Calculated properties

Crystal	Case	Method	Remark	Average interatomic distance in the bonds that stretch [angstrom]
α-cristobalite SiO₂(101) with a single-silanol density of 4.9 nm⁻²	band of the antisymmetric N-C stretch of CH3 bonded to N (mixed with the rock of CH3 bonded to N; the higher in wavenumber of 2 such; 2 modes per cell) at the reacting site after the step O-Mo(NMe2)3* → O-MoH(NMe2)2* + MeN=CH2 (earlier: Mo(NMe2)4 binds at O-H and loses NMe2 as HNMe2), A_cell = 1.6 nm²	rev-vdW-DF2	the product may have lower forms	1.462